Simulation summary

## F-covered SiO₂(0001) (α-quartz, 9.7 F/nm²), etch step (*O)2SiF2 + HF(g) → (*O)SiF3 + *OH (HF breaking the Si-O back bond), computational cell spanning 1.44 nm² in the surface plane
r²SCAN+rVV10 results
Si-F distance at the transition state (a bond that the reaction forms): 1.82 Å
O-H distance at the transition state (a bond that the reaction forms): 1.14 Å
scissile F–H bond length in the transition structure: 1.24 angstrom
scissile Si–O bond length in the transition structure: 1.76 angstrom
lower bound on the magnitude of the TS imaginary frequency: 676 1/cm

## reaction Ta((CH3)3CN)(N(CH3)2)* → Ta(N(CH3)2)* + (CH3)3CN* on N-terminated ε-TaN(10-11)
RPBE//rev-vdW-DF2 results
remark: this method puts whole depositions too far uphill
reaction energy for separately adsorbed reactants and products: -0.05 eV

## neutral Mg atom interacting with a neutral K atom in vacuum, lowest state found, positive when the dipole vector (− to +) points toward K
scalar-relativistic r²SCAN results
dipole moment at a separation of 2.6 Å: 0.71 D
dipole moment at a separation of 2.8 Å: 1.26 D
dipole moment at a separation of 3 Å: 1.70 D
dipole moment at a separation of 3.25 Å: 2.06 D
dipole moment at a separation of 3.5 Å: 2.29 D

## the gas-phase reaction Cu(OtBu) → Cu(OH) + Me2C=CH2
transition-state theory on ωB97M(2)//PBE0-D3(BJ) results
remark: not checked against measurements; the program warned about an electronic state
log10[k∞(200 °C)/s⁻¹]: -13.3
log10[k∞(300 °C)/s⁻¹]: -8.6
log10[k∞(400 °C)/s⁻¹]: -5.3

## brookite TiO₂(001) (Pbca, free-standing slab, 6 cation layers), 2 adsorbed HCl per face per 50 Å² surface unit cell, indices based on a 9.2 × 5.4 × 5.1 Å unit cell
one-shot HSE06 on r²SCAN+rVV10 orbitals and geometries results
remark: not checked against measurements; these methods wrongly put other TiO2 phases below rutile
ΔE vs. bulk rutile (P42/mnm) + free HCl at 0 K: 42.1 meV per cation
energy of the bulk counterpart above bulk rutile (P42/mnm): -42.7 meV per cation

## a-InGaZnO₄ (6.9 OH/nm²), surface O atom (bonded to H and In, and to Al of the adsorbate; 0.2 Å above the adsorbate-free surface's top heavy atom) beside intact adsorbed AlMe2Cl, coverage 0.86 × 10¹⁴ cm⁻²
r²SCAN on r²SCAN+rVV10 geometries results
remark: one small patch, and a learned potential made the glass; the surface is metastable, as it has a lower form; a bond of the surface opens
ground-state partial charge on O from Bader analysis: -1.44 e
Bader atomic charge q(O) in the core-hole final state, hole charge counted: -1.04 e

## the gas-phase ion-pair formation e⁻ + RuH2(CO)3 → RuH2(CO)2⁻ + CO⁺ + e⁻
PBE0-D3(BJ)//ωB97X-D3(BJ) results
remark: not checked against measurements
0 K thermochemical threshold energy: 14.18 eV

## MoBr₄(ads) on hex. MoSi₂(10-11) (Si-term.)
rev-vdW-DF2 results
remark: the surface itself rearranges
ΔZPE of adsorption: 0.03 eV
net atoms-in-molecules (AIM) charge of the adsorbate: -1.17 e
ΔWF on adsorption, 1.07 nm² per adsorbate: 0.23 eV
highest-frequency harmonic mode of the adsorbate: 266 1/cm

## gas-phase dissociative ionization e⁻ + AlH(iBu) → AlH⁺ + iBu + 2 e⁻
PBE0-D3(BJ)//ωB97X-D3(BJ) results
remark: not checked against measurements
0 K thermochemical threshold energy: 10.02 eV

## AlH₂(acac) on IrAl(110) terminated by both Al and Ir, acac: acetylacetonate
rev-vdW-DF2 results
remark: this method missed its lab check; a bond is so stretched that an adsorbate may be little more than its pieces
ΔE_ads (negative for stable adsorption): -3.68 eV
E_f (vs. Al(s), CH₄(g), H₂O(g), H₂(g)): 0.55 eV

## gas-phase dissociative ionization e⁻ + P(tBu)Cl2 → P(tBu)Cl + Cl⁺ + 2 e⁻
r²SCAN-D4//ωB97X-D3(BJ) results
remark: not checked against measurements
0 K thermochemical threshold energy: 16.46 eV

## N on O's site in amorphous In-Zn oxide (In:Zn = 2:1), at an O site originally bonded to In at 2.07 Å, In at 2.15 Å, In at 2.23 Å, In at 2.52 Å
DD-PBE0 results
remark: a learned potential made the glass; not checked against measurements, and a related check on crystals missed; a single hole may be bound too weakly; one site in one model
(1+/0) thermodynamic transition level below the conduction band edge: 0.20 eV
(0/1−) thermodynamic transition level below the conduction band edge: 0.72 eV
(1+/0) thermodynamic transition level above the valence band edge: 2.43 eV
(0/1−) thermodynamic transition level above the valence band edge: 1.91 eV

## B at the Σ9 symmetric tilt boundary with GB plane (221) and tilt axis [1-10] in bcc Mo, one segregated atom for every 0.89 nm² of boundary
RPBE results
remark: the same calculation in r2SCAN missed its lab check
solute binding energy at the most stable site relative to an interstitial site in bulk Mo, negative if bound: -2.60 eV

## sulfur grain-boundary diffusion along the CSL Σ5 (310)[001] symmetric tilt boundary in face-centred cubic copper
DFT (PBEsol) results
remark: the same calculation in r2SCAN missed its lab check
substitutional S energy relative to the most stable S site there: 0.00 eV
energy of the S_Cu–V_Cu pair relative to the most stable S state there: 0.46 eV
energy penalty for S as an interstitial or interstitialcy relative to its most stable state there: 0.31 eV

## Si₀.₅Ge₀.₅(100)-(2×1), with one H on each dimer atom, etch step (*Ge)(*GeH)(*Si)SiF + HF(g) → (*Ge)(*Si)SiF2 + *GeH2 (HF breaking the Si-Ge dimer bond), starting geometry around one Si atom: bonds of 1.61 Å (Si-F), 2.36 Å (Si-Si), 2.39 and 2.45 Å (Si-Ge), in a cell of 1.22 nm²
RPBE//r²SCAN+rVV10 results
remark: not checked against measurements; one random arrangement of the alloy
adsorption energy before reaction (negative if bound): -0.06 eV
reaction energy ΔEr from the isolated reactants to the product: -0.93 eV

## amorphous Al₂O₃ surface with 7.2 fluorine atoms per square nanometer, etch step *AlF2 + *O + HF(g) + H2O(g) → *AlF2-F + *O-H + H2O(g) (HF splitting its H-F bond over AlF2 and O, with H2O as the proton's relay), starting site geometry: one Al bound to F (1.65 Å), F (1.72 Å), O (1.79 Å) and O (1.82 Å), cell area: 1.11 nm²
rev-vdW-DF2//r²SCAN+rVV10 results
remark: not checked against measurements; one patch of a glass that a learned potential made; one site of one small amorphous model; other bonds change too; the surface is metastable, as it has a lower form
reaction energy from separated reactants to separated products: -0.59 eV
energy of reaction for the most favourable site examined, with reactants and products at infinite separation: -1.85 eV
ΔE_rxn from isolated reactants to adsorbed products (before desorption): -1.56 eV

## amorphous ternary oxide containing indium and gallium in a mole ratio of 2 to 1, Ga atom (bonded to 5 O; 2.57 Å from the defect) at interstitial H (charge +1; as a hydroxyl; nearest metals Ga at 2.5 Å, Ga at 2.6 Å, Ga at 2.6 Å, In at 2.8 Å and In at 2.9 Å)
r2SCAN meta-GGA results
remark: such values missed their lab check; a learned potential made the glass
NQCC C_Q for Ga-71: -5.1 MHz
asymmetry ηQ of the quadrupole coupling tensor: 0.49

## adlayer of TiCp on Al-terminated γ-TiAl(110), 1.83 nm² of surface per periodic cell
optB88-vdW//rev-vdW-DF2 results
remark: not checked against measurements; the program warned about an electronic state
integral formation energy per adsorbate at 0.5 nm⁻², Ti(s)/CH₄(g)/H₂(g) references: 3.74 eV
integral formation energy per adsorbate at 1.1 nm⁻², Ti(s)/CH₄(g)/H₂(g) references: 3.71 eV
integral formation energy per adsorbate at 1.6 nm⁻², Ti(s)/CH₄(g)/H₂(g) references: 3.70 eV
integral formation energy per adsorbate at 2.2 nm⁻², Ti(s)/CH₄(g)/H₂(g) references: 3.68 eV
integral formation energy per adsorbate at 3.3 nm⁻², Ti(s)/CH₄(g)/H₂(g) references: 3.87 eV
integral formation energy per adsorbate at 3.8 nm⁻², Ti(s)/CH₄(g)/H₂(g) references: 3.95 eV

## gas-phase reaction MoCl4 + NH3 → MoCl3(NH2) + HCl
transition-state theory on CCSD(T)//PBE0-D3(BJ) results
remark: not checked against measurements; the barrier from the reactants' complex may be much higher
log10(k′/s⁻¹), with k′ the pseudo-first-order rate constant at 100 Pa co-reactant and 200 °C: -2.5
log10(k′/s⁻¹), with k′ the pseudo-first-order rate constant at 100 Pa co-reactant and 300 °C: -1.4
log10(k′/s⁻¹), with k′ the pseudo-first-order rate constant at 100 Pa co-reactant and 400 °C: -0.6

## an N dangling bond (backed by two Si) with added H near the interface of SiO2 on Si3N4 (model 2), 1.2 Å into the amorphous Si3N4 from interface 2
HSE06 hybrid DFT results
remark: one site in one model
net spin magnetic moment in charge state +2: 0.00 μB

## cubic Y₂O₃ (space group #206), interstitial H, charge +1, C1 symmetry, local vibrational mode: the 3rd highest of 3, a bend or wag of H across its bond to O
RPBE at r²SCAN's lattice results
harmonic frequency ω: 841 1/cm

## surface reaction CH₃C(N)NH_ads → CH₃C(N)N_ads + H_ads on CoAl(110), Al/Co termination
rev-vdW-DF2 results
transition-state N–H bond length for the bond being broken: 1.39 angstrom
imaginary frequency of the transition state (magnitude, rigid slab): 1027 1/cm
transition-state net Bader charge of the adsorbate: -1.95 e
ZPE correction to the forward barrier: -0.19 eV

## monoclinic HfO₂, B incorporated on the Hf sublattice, charge 0, spin 1/2, about C1 symmetry, nucleus: Hf with 7 O at 2.03 to 2.25 Å, 4.22 Å from the atom with the most spin
HSE06 hybrid DFT results
remark: the isotropic part lacks core polarization
A_iso(¹⁷⁷Hf): 30.9 MHz
¹⁷⁷Hf dipolar HFC A_dip (A∥ = A_iso + 2A_dip): 4.94 MHz

## gas-phase dissociative ionization e⁻ + Zr(SiH3)(OMe)3 → Zr(OMe)3⁺ + SiH3 + 2 e⁻
B2GP-PLYP-D3(BJ)//ωB97X-D3(BJ) results
remark: not checked against measurements
0 K thermochemical threshold energy: 8.52 eV